Calculated properties

compound	symmetry	functional	ΔH<sub>mix</sub> relative to TiO<sub>2</sub> (C2/m) and ZrO<sub>2</sub> (C2/m) [meV atom⁻¹]
Zr3TiO8	Cm	PBEsol	9.737